First-principles data

AlRh (space group Pm-3m, cubic), S interstitial migration, highest saddle point along the three-dimensional migration path, S adjacent to 4 Al and 2 Rh | r2SCAN | lower vibrational energy ħω of S perpendicular to the migration path (host atoms fixed) 55 meV | energy ħω of the higher of the two S modes transverse to the diffusion path (frozen lattice) 67 meV